Calculated properties

Task: estimate the TASK result for a W vacancy near the interface of a-Al2O3 on single-layer WSe2 (3.2 Å into monolayer WSe2 from interface 2, site bonded to 6 Se) (remark: one site in one model; shallow levels aren't counted; includes a wider rearrangement of the stack; the carrier is trapped on other atoms nearby; a broken-symmetry spin state).
Answer: equilibrium charge state at E_F = E_VBM of monolayer WSe2 0.00 e and charge state with the lowest formation energy for E_F at the CBM of ML WSe2 -3 e

Q: What does HSE06+D3(BJ) give for W substituting for Hf near the interface of amorphous HfO2 on single-layer WSe2 (distance to interface 1 = 3.4 Å, in a-HfO2, O coordination number 6) (remark: one site in one model; shallow levels aren't counted)?
A: The equilibrium charge state at E_F = E_VBM of monolayer WSe2 is 2 e and the charge state with the lowest formation energy for E_F at the CBM of ML WSe2 is 0.00 e.